First-principles data

compound & space group & case & functional & remark & result \\
\hline
monoclinic Nb3 Ta8 Zr1 & C2/m, No. 12 & - & r2SCAN & - & B0 180 GPa \\
rhombohedral ordered In0.6Al0.4P0.4As0.6 & R3m, No. 160 & in the unit cell of In3Ga2P2As3 & HSE06 & - & theoretical band gap Eg 1.37 eV \\
Ga7P2As3Sb2 & R3m & on the lattice of In7P2As3Sb2 & r2SCAN & - & lowest zone-center optical phonon frequency (negative if imaginary) 31.27 1/cm \\
trigonal Al1 Ga2 N1 Sb2 & P3m1, No. 156 & - & PBEsol & without LO-TO splitting & top zone-centre optical mode 578 1/cm \\